Calculated properties

At the r2SCAN+rVV10 level, F2 on F-functionalized α-cristobalite SiO2(101) (4.9 F per nm²) (intact molecule, surface coverage 0.61 nm^-2) shows a shortest adsorbate-surface F···F contact (non-bonded) of 2.60 Å and a largest-magnitude change in F-F bond length on adsorption (signed) of 0.003 Å.